GaNb4C3 (P63/mmc) (+1.6% biaxial strain in the (0001) plane) was studied in r2SCAN meta-GGA, where its unit-cell edge length a equals 3.203 Å, its cell parameter along the c axis equals 23.62 Å, its density equals 7.551 g cm⁻³, its nearest-neighbor distance averaged over all atoms equals 2.291 Å, its minimum distance from Nb to its nearest neighbors equals 2.181 Å and its first-shell Nb bond distance (max.) equals 2.276 Å. Within BEEF-vdW, AuMn4C2As (P-6m2) is found to have an E_form of -0.07 eV per atom. MgB2GeO6 (R-3) (at 4 GPa) was studied in HSE06 hybrid DFT, where its relative change in volume ΔV/V0 equals -2.331 %. CdY2GaO (P4/mmm) was studied in DFT-LDA, where its volume per atom equals 19.2 Å3/atom. Within PET-MAD-S 1.6 (machine-learned potential), Ga2ZnV (I-4m2) (remark: without LO-TO splitting) is found to have a highest Γ-point phonon frequency of 289 cm^-1. Within SCAN, Al4CuRu3 (Cmmm) (remark: doubtful: it includes the strain energy of another functional's geometry) is found to have an E_form of -0.84 eV per atom. Within PBEsol+DMFT, FeRuSrO6 (P-31c) (-3% biaxial strain in the (0001) plane) is found to have a largest lasting magnetic moment of any d shell in the paramagnetic regime of 2.841 Bohr magnetons and a maximum short-time (τ = 0) d-shell moment of 3.090 Bohr magnetons. Within r2SCAN meta-GGA, Mo6CoTa2 (C2/m) is found to have a density of states within about 0.2 eV of the Fermi energy of 0.701 states/eV per atom, a spin polarization near the Fermi level of 17.07 % and a highest spin moment of any atom of 1.843 Bohr magnetons. NiCo2Ru (Cm) was studied in PET-OMat-S (machine-learned potential) (remark: without LO-TO splitting), where its highest Γ-point phonon frequency equals 255 cm^-1. Ca4Sn2S3O5 (Pm) (-1% biaxial strain in the (001) plane) was studied in HSE06 hybrid DFT, where its volume per atom equals 17.2 Å3/atom. NiMnSrAs2 (I-4m2) was studied in DFT (PBEsol), where its volume per atom equals 18.5 Å3/atom. ZnCu2SiSe2Te2 (C2) was studied in PBE0, where its computed Eg^dir equals 2.025 eV.